Calculated properties

## α-cristobalite SiO$_{2}$(101) surface with 4.9 single silanol groups per nm², band of the bend of OH bonded to Ru and Si (mixed with the Si-O stretch of O bonded to Ru and Si; one mode per cell) at the reacting site after the step O-Ru(EtCp)* + N2H4 → O-Ru(NHNH2)* + EtCpH (earlier: Ru(EtCp)(dmpd) binds at O-H and loses dmpd as Hdmpd; dmpd = 2,4-dimethylpentadienyl), 1.6 nm² supercell
GGA-PBEsol results
remark: not checked against measurements; the product may have lower forms
infrared intensity (per cell, field normal to the surface): 46 km/mol